cubic ScCu4Cd (space group F-43m) (biaxially strained by +2.4% in the (110) plane) was studied in optPBE-vdW, where its cell volume per atom equals 15.4 Å³ per atom.